Within transition-state theory on rev-vdW-DF2//r²SCAN+rVV10, tricarbonyl(cycloheptatriene)molybdenum adsorbed on a full inhibitor layer of butylphosphonic acid (bound by BuPO3H2 → PC4H10O3* + ½ H2; 5.6 per nm²) on bare TiN(100) surface (1.78 nm² cell, gas at 10 Pa) (remark: not checked against measurements; with estimated vibrations) is found to have a log10 of the equilibrium fractional coverage by the intact molecule, ignoring reactions (250 °C) of -11.2.